The point defect v_Cs^0 in LuCsS2 (#194) (32-atom supercell, elemental reference states) was studied in MACE-MPA-0 (machine-learned potential), where its formation energy E_f equals 1.87 eV. A sheet of SnGeSb4Te8 was studied in r2SCAN, where its valence band maximum below the vacuum level equals 4.70 eV. Pd3NiGe2Si2 (#6) was studied in PBEsol, where its average volume per atom equals 14.6 Å³/atom. Within PBE+D3(BJ), MoZrTeO8 (#156) (remark: doubtful) is found to have an electron band mass of 3.76 m₀. Ag2Th(11-20) (#191) (film thickness 12.0 Å) was studied in r2SCAN+SOC (remark: doubtful: it includes the strain energy of another functional's geometry), where its surface energy equals 1.39 J m-2. Within r2SCAN, the (11-20) surface of SrZn2AsSb (P3m1) (6.5 Å film) is found to have an E_vac − E_CBM of 3.06 eV. Within PBEsol, the point defect I_Cl in Ac2O2BrCl (#99) (substitution level 1/4) is found to have a substitution energy E_sub of 1.21 eV. Within PBE, the point defect v_Rh^0 in spinel Rh2MgO4 (cell size N_atoms = 28) is found to have a maximum spin magnetic moment on a single atom of 0.165 Bohr magnetons. Within PBEsol, the point defect Cu_Ta^0 in sulvanite-type TaCu3Se4 (#215) (32-atom supercell, elemental reference states) (remark: doubtful) is found to have a formation energy E_f of 4.00 eV. The (110) surface of NiCuSe2S2 (P2/m) (11.6 Å film) was studied in SevenNet-l3i5 (machine-learned potential), where its surface energy equals 0.13 J m-2. Within CHGNet 0.3.0 (machine-learned potential), ordered CoGe0.5Si0.5 (#4) is found to have an average volume per atom of 11.6 Å³/atom. A (010) film of FeSb2 (about 13 Å thick, with tin in place of the outermost antimony) was studied in PBEsol, where its average distance from each atom to its closest neighbor equals 2.508 angstrom, its thickness d from the bottommost to the topmost atom equals 11.18 angstrom and its nearest-neighbour distance from a substitution site to the rest of the slab equals 2.501 angstrom.